Compound & Space group & Case & Functional & Remark & Result \\
\hline
Ta(HBr)(NH)* dissociation into Ta(NH)* + HBr* on the nitrogen-terminated (10-11) surface of ε-TaN & - & - & RPBE//rev-vdW-DF2 & - & energy barrier for the surface reaction from the adsorbed initial state 0.29 eV \\
freestanding ZrO2 membrane with (110) faces and 6 cation layers, derived from the tetragonal P42/nmc polymorph & - & 3.6 × 3.6 × 5.2 Å cell setting, each surface with 1 × (2 N in place of 3 O) per 26 Å² cell & one-shot HSE06 on r2SCAN+rVV10 orbitals and geometries & not checked against measurements; it may have no barrier to the lower form; only metastable; the k-mesh can miss a band edge & electron affinity (E_vac − bulk EC), higher-E_vac face 3.21 eV; EA (bulk band edge, lower-vacuum-level surface) 1.49 eV \\
monoclinic InAl7N8 & Cm, No. 8 & iridium substitutional on aluminum (IrAl), ordered alloy, Wyckoff position 4b, coordinated by 4 N at an average distance of 1.90 Å & r2SCAN meta-GGA & this charge state isn't settled & d_min(Ir–N), q = -1 2.11 angstrom; iridium displacement from the lattice site in the -1 charge state 0.22 angstrom; d_min(Ir–N), q = -2 1.99 angstrom; iridium displacement from the lattice site in the -2 charge state 0.65 angstrom \\
two H at a single O vacancy site in amorphous In Ga Zn oxide with In, Ga and Zn in the atomic ratio 2:1:1 & - & EF at the conduction band edge, referenced to half the total energies of O2 and H2 & r2SCAN meta-GGA & a learned potential made the glass; not checked against measurements & standard deviation of the formation energy over sites, charge state +2 0.57 eV; standard deviation of the formation energy over sites, charge state 0 0.38 eV \\
amorphous Al2O3 with 7.2 OH per 100 Å² of surface & - & reaction [C4H12NSi]* + Mo(C6H6)2 → [C4H12NSi]Mo(C6H6)* + C6H6 at a full inhibitor layer of bis(dimethylamino)dimethylsilane (bound by SiMe2(NMe2)2 + H* → SiC4H12N* + C2H7N; 1.8 per nm²), 1.11 nm² supercell & HSE06-D3(BJ)//r2SCAN+rVV10 & not checked against measurements; a structure isn't fully relaxed; from a constrained structure, not a true saddle; one patch of a glass that a learned potential made; the slab has a lower form; the true top may be higher & ΔE‡ relative to the separated reactants 1.97 eV \\
ZnO & - & aluminum–nitrogen complex (AlZn–NO), charge 0, Cs symmetry, atom: the defect's Al, with 1 N and 3 O as neighbours & r2SCAN meta-GGA & - & largest wavenumber from the one-atom partial Hessian (rest of the lattice frozen) 529 cm-1; single-atom vibrational frequency along the axis of intermediate stiffness with all other atoms frozen 474 cm-1; single-atom vibrational frequency in the softest direction with all other atoms frozen 467 cm-1 \\
organosilicate glass (SiCOH) with CH2 as a quarter of its bridges & - & - & HSE06 on r2SCAN+rVV10 cells & the glass is a bond-switching model & computed tail-to-tail band gap 6.34 eV \\
low-density a-InGaZnO4 (ρ = 5.24 g/cm³) & - & O atom (bonded to 3 In and 1 Zn; to 2 In and 1 Zn without the defect; 2.79 Å from the defect) at interstitial H (charge -1; as H on metal; nearest metals In at 1.8 Å, In at 2.8 Å, Ga at 3.0 Å, Zn at 3.2 Å and In at 3.3 Å) & r2SCAN meta-GGA & not checked against measurements; a learned potential made the glass; usually not the lowest form at this charge; includes a lasting rearrangement of the glass; without the cell's charged background, about 0.2 eV higher per unit of positive charge; with the core hole its sign may differ & initial-state O 1s core-level binding energy shift relative to the O average in the defect-free film -0.21 eV; initial-state chemical shift of the O 1s XPS binding energy from the same atom's defect-free value 0.28 eV \\
ferroelectric o-phase (Pca21) HfO2 (001) layer between two grounded Ru (0001) contacts & - & monodomain layer 8 cation planes thick, abrupt junctions, hcp Ru strained to be commensurate with it, P taken as the difference from cubic fluorite & LDA on r2SCAN+rVV10 geometries & not checked against measurements; the electrode is strained by up to 6.4% & electric field across the film thickness (negative when opposing the polarisation) 1.0 MV/cm \\
ZrCp(NMe2)3 adsorbed on Si(100)-(2×1), with one NH2 and one H on each dimer, and every NH2 on the same side of the row & - & not dissociated, surface concentration 0.85E14 cm-2 & r2SCAN+rVV10 & - & E_def(surface) 0.05 eV; deformation energy of the adsorbate 0.05 eV; interaction energy of the deformed adsorbate and surface -0.84 eV; nonlocal dispersion contribution to the adsorption energy -0.56 eV \\
amorphous SiO2 with 4.1 OH per 100 Å² of surface & - & reaction ethanedithiol → C2H5S2* + H* (by S-H scission, opening one of the surface's Si-O bonds; ethanedithiol = 1,2-ethanedithiol), surface cell area 1.45 nm², p = 10 Pa & transition-state theory on ωB97M-V//r2SCAN+rVV10 & r2SCAN+rVV10 missed its lab check on sticking probabilities; one patch of a glass that a learned potential made; the slab has a lower form & Arrhenius activation energy Ea with the adsorbed state as initial state, T = 250 °C 1.59 eV; log10 of the rate constant from the adsorbed state in s⁻¹ at 250 °C -3.8; log10 of the back-reaction rate constant in s⁻¹ at 250 °C 1.7; log10 of the one-way (forward) rate per site in s⁻¹ at 250 °C, with no reverse reaction -8.5 \\
capture of a free electron by vapor-phase Si(O)H(OH) with dissociation to Si(O)H⁻ + OH & - & - & CCSD(T)//ωB97X-D3(BJ) & not checked against measurements & thermochemical threshold at 0 K 3.41 eV \\
one-monolayer-thick NbOI2 nanosheet adopting the NbOI2 structure type & - & εxx = εyy = +2%, geometry optimized from a polar structure & DFT-LDA & not checked against measurements & lattice constant along the metal-oxygen chain axis 3.910 Å; lattice constant along the halogen-bridged axis 7.550 Å; thickness t between the top and bottom planes of atoms 4.48 angstrom; metal dimerization (long minus short metal-metal distance across the halogen bridges) 1.253 Å; in-plane 2D polarization 120 pC/m; effective charge per metal atom averaged over the polar displacement 9.7 e \\
an isolated pair of neutral He and Cl atoms & - & lowest electronic state found, relative to the separate atoms & scalar-relativistic Hartree-Fock & not checked against measurements & interaction energy at a separation of 0.25 Å 581.4 eV; interaction energy at a separation of 0.3 Å 414.0 eV; interaction energy at a separation of 0.35 Å 301.0 eV; interaction energy at a separation of 0.4 Å 220.7 eV; interaction energy at a separation of 0.45 Å 162.8 eV; interaction energy at a separation of 0.5 Å 121.0 eV \\
amorphous In-Zn oxide (In:Zn = 1:5) & - & Zn atom (bonded to 5 O; to 4 O without the defect; 3.92 Å from the defect) at interstitial H (charge -1; as H on metal; nearest metals Zn at 1.6 Å, Zn at 1.9 Å, Zn at 2.4 Å, Zn at 2.4 Å and Zn at 2.9 Å) & r2SCAN meta-GGA & not checked against measurements; a learned potential made the glass; usually not the lowest form at this charge; without the cell's charged background, about 0.2 eV higher per unit of positive charge; with the core hole its sign may differ & initial-state Zn 1s core-level binding energy shift relative to the Zn average in the defect-free film -0.10 eV; initial-state chemical shift of the Zn 1s XPS binding energy from the same atom's defect-free value -0.15 eV \\
CsCl-type LuCd & Pm-3m, No. 221 & - & RPBE + Boltzmann transport with electron-phonon scattering & the same calculation in r2SCAN missed its lab check on Hall coefficients for a constant mean free path & ordinary RH at 295 K (low-field limit, negative if electron-like) -1.07 ×10⁻¹⁰ m³/C; Hall mobility limited by electron-phonon scattering at T = 295 K 7.1 cm2/V·s \\
I-covered Al(111) (3.6 I atoms per nm² on the terrace) & - & etch step *AlI2 + *I → AlI3(g) (the Al is an adatom, and takes I from the terrace), 1.10 nm² surface cell & rev-vdW-DF2//r2SCAN+rVV10 & not checked against measurements & energy to desorb the gaseous product 1.87 eV \\
amorphous HfO2 surface with a starting OH density of 6.7 nm⁻², of which 5.0 nm⁻² has been replaced by bromine & - & 1.20 nm² surface cell & r2SCAN+rVV10 & a rebuilt layer, which a real surface needn't reach; one patch of a glass that a learned potential made & E_HOMO of the slab (vs. vacuum level) -7.38 eV; E_CBM − E_vac of the slab -3.41 eV \\
clean Ru(0001) & - & dicarbonyl(cyclopentadienyl)(ethyl)ruthenium adsorbed on a full inhibitor layer of acetylacetone (enol) (bound by Hacac → C5H7O2* + ½ H2; 2.5 per nm²), 1.57 nm² supercell & rev-vdW-DF2//r2SCAN+rVV10 & not checked against measurements & non-dissociative adsorption energy (negative if bound) -0.69 eV \\
CaCu5-type LaCu5 & - & monocrystalline with (10-10) top facet, current flow in the plane of that facet and normal to [0001], zero surface specularity & r2SCAN + a Boltzmann size-effect model & not checked against measurements; its bulk resistivity comes from a calculation that missed its lab check; the phonons aren't converged & 295 K resistivity of a square nanowire, 5 nm × 5 nm cross-section 59.0 μΩ-cm; 295 K resistivity of a square nanowire, 10 nm × 10 nm cross-section 46.2 μΩ-cm; 295 K resistivity of a square nanowire, 20 nm × 20 nm cross-section 39.7 μΩ-cm \\
NbBe12 & I4/mmm & r2SCAN structure & LAK & - & ⟨vF⟩ 7.46 ×10⁵ m/s \\
a-Si3N4 with 4.3 NH2/nm² and 4.3 NH/nm² & - & reaction Ru(dmbd)(CO)3 → Ru(dmbd)(CO)2* + CO (Ru(dmbd)(CO)3 = tricarbonyl(2,3-dimethylbutadiene)ruthenium) at a full inhibitor layer of acetylacetone (enol) (bound by Hacac + NH2* → C5H7O2* + NH3; 3.4 per nm²), less one molecule per cell,, surface cell area 1.16 nm², p = 10 Pa & transition-state theory on HSE06-D3(BJ)//r2SCAN+rVV10 & not checked against measurements; a higher saddle may lie on the way; a spectator ligand has slipped on or left its metal; from a constrained structure, not a true saddle; its edge-sharing tetrahedra may be unusually reactive; one patch of a glass that a learned potential made; the constraint may raise the top; the slab has a lower form; the true top may be higher; with estimated vibrations & log10 of the rate constant from the adsorbed state in s⁻¹ at 250 °C -22.0 \\
Si(001)-(2×1) with first-layer atoms of Ge and all other surface sites capped by H & - & reaction Cl* + H* → HCl(g) (recombinative desorption; both atoms leave one Ge atom) with both atoms from the first of two neighbouring top atoms that aren't dimerised (GeH-Cl and GeH-H), 2.36 nm² surface cell & ωB97M-V//r2SCAN+rVV10 with a CCSD(T) cluster correction & not checked against measurements & reaction energy with products at infinite separation 1.59 eV; reaction energy ΔE before by-product desorption, products adsorbed 1.44 eV; desorption energy of the volatile product 0.15 eV \\
Mo(CH2CHCHCH2)2(CH2CHCCH2) adsorbed on the Mo (110) facet & - & - & optB88-vdW//rev-vdW-DF2 & the same calculation in rev-vdW-DF2 missed its lab check & reaction energy of formation from solid molybdenum, gaseous CH4 and gaseous H2 8.20 eV \\